First-principles data

orthorhombic AlIn3Pt2 (Ibam, orthorhombic) by DFT-r2SCAN => net magnetization 0.0 Bohr magnetons per atom